We ran DFT-LDA on Ta5Hf3 (P4/mmm) (on the lattice of Ta5Nb3) and found that its calculated E_g is 0.00 eV.
When tetragonal Lu₂SnO (No. 129) (uniaxial strain ε = +4.5% along [110]) is calculated with HSE06 hybrid DFT, the calculated E_g is 0.00 eV.
We ran DFT-LDA on orthorhombic Sr₄Pd₃Sn (No. 25) and found that its calculated E_g is 0.00 eV.
When C9H7N5 (P-1) (at 3 GPa) is calculated with rVV10, the calculated E_g is 3.34 eV.
When rhombohedral SrZrO₃ (No. 167) is calculated with HSE06 hybrid DFT, the calculated E_g is 5.28 eV.
We ran revM06 on chalcopyrite CuAlS2 (I-42d) and found that its calculated E_g is 4.95 eV. As measured, it has a band gap of 3.5 eV (chalcopyrite, 298 K).
We ran WC on trigonal La₃LuSc₂O₉ (No. 156) and found that its calculated E_g is 2.79 eV.
When hexagonal Mg₂CoAl (No. 194) is calculated with HISS, the calculated E_g is 0.00 eV.
When Mg3HgAg2 (P4/mmm) is calculated with HSE06 hybrid DFT, the calculated E_g is 0.00 eV.
When cubic UAgCu₄ (No. 216) is calculated with HLE17 (remark: not the ground state), the calculated E_g is 0.00 eV. As measured, UAgCu4 (F-43m) has a band gap of 0 eV (a metal, no gap).
We ran DFT (PBEsol) on Cs2RbTl3I6 (C2/m) (-2.4% biaxial strain in the (001) plane) and found that its calculated E_g is 2.93 eV.
We ran B3LYP on rhombohedral LaFCl₂ (No. 160) (uniaxial strain ε = +0.5% along [11̄00]) and found that its calculated E_g is 6.28 eV.